Calculated properties

| compound | case | theory | remark | O–H bond length in charge state 0 [Å] | ν̃_harm(O-H), charge state 0 [1/cm] | anharmonic O–H stretching frequency, charge state 0 [1/cm] | harmonic O-D stretching-mode wavenumber in the 0 charge state [1/cm] | anharmonic ν(O-D), q = 0 [1/cm] |
|---|---|---|---|---|---|---|---|---|
| a Si vacancy with added 2 H near the interface of SiO2 on Si0.75Ge0.25(001) strained to Si | 0.9 Å into the Si0.75Ge0.25 from interface 1 | DFT (r2SCAN) | one site in one model; this method missed its lab check | 0.969 | 3606 | 3354 | 2625 | 2492 |
| In dangling bond (backed by two P and one O) with added OH near the interface of Al2O3 on In-terminated InP(001) | 0.4 Å deep in InP, from interface 1 at its cation-terminated top (001) face bordering Al2O3 | DFT (r2SCAN) | one site in one model; the passivant also bonds to other atoms; this method missed its lab check | 0.968 | 3695 | 3510 | 2690 | 2591 |